Computed values

Task: estimate the r²SCAN result for an In atom (bonded to 5 O; to 6 O without the defect; 2.55 Å from the defect) at interstitial H (charge +1; as a hydroxyl; nearest metals Zn at 2.3 Å, Zn at 2.4 Å, In at 2.5 Å, Ga at 2.7 Å and Ga at 3.4 Å) in reduced-density amorphous InGaZnO4 (ρ = 5.53 g cm⁻³) (remark: such values missed their lab check, which had only other elements; a learned potential made the glass).
Answer: nuclear quadrupole interaction constant C_Q(¹¹⁵In) 104 MHz and electric-field-gradient (EFG) asymmetry η 0.22